* bare Mo(110) slab, surface Mo atom (bonded to H and 10 Mo; level with the adsorbate-free surface's top heavy atom) beside intact adsorbed Hf(NEt2)4, 0.65 nm⁻² coverage: r²SCAN ΔSCF on r²SCAN+rVV10 geometries (remark: its lab check passed, but had no case like this) core-level Mo 3d5/2 binding energy (from the Fermi level, calibrated to one measured line) 227.64 eV, core-level Mo 3d5/2 binding-energy shift (relative to the substrate's own line) -0.26 eV, initial-state part of the Mo 3d5/2 shift (relative to the substrate's own line) -0.12 eV, final-state (screening) part of the Mo 3d5/2 shift (relative to the substrate's own line) -0.14 eV